Simulation summary

hybrid DFT (HSE06) gives a neutral Co-on-Ni antisite defect (CoNi) in Ni2CoMo [I4/mmm] (36-atom cell) a DOS within ~0.4 eV of E_F of 0.645 states/eV per atom.
DFT-PBEsol predicts that a (001) film of Cr2Rh5 (about 10 Å thick ({11-23} on the underlying hexagonal axes)) has a net spin moment of 0.19 μ_B/atom.
DFT (r2SCAN) predicts that HfScN(11-20) [P3m1] (6.4 Å film) has a DOS within ~0.2 eV of E_F of 0.849 states/eV per atom.
DFT (r2SCAN) gives a Cd-for-Al substitution (CdAl) (next to 1 Al and 3 Te) in Al2GaTe3 [C2/m] (1 in 12) (remark: doubtful: the moment doesn't fit the electron count, so bands are partly filled on this k-mesh) a calculated maximum gap around the Fermi energy of 1.066 eV and a calculated gap between the highest occupied and lowest unoccupied levels of 0.000 eV.